When the neutral Sc vacancy (V(Sc)) in PdZrSc2 in P4/mmm, #123 (32-atom supercell, elemental reference states) is calculated with vdW-DF3-opt2 (remark: doubtful: it includes the strain energy of another functional's geometry), the energy of formation is 2.5 eV.
We ran PET-OMat-S (machine-learned potential) on a neutral H interstitial defect (H(i)) in Mo2V in I4/mmm, #139 (supercell of 27 atoms, under molybdenum-rich conditions) and found that its energy of formation is 0.1 eV.
We ran r2SCAN on the neutral S vacancy (V(S)) (next to 1 Co and 3 Ni) in Ni4CoFeS8 in I-4m2, #119 (28-atom supercell, elemental reference states) and found that its energy of formation is 2.4 eV.
When a neutral N interstitial defect (N(i)) in Co4RhNb in F-43m, #216 (24-atom supercell, elemental reference states) is calculated with PBEsol, the energy of formation is 0.7 eV.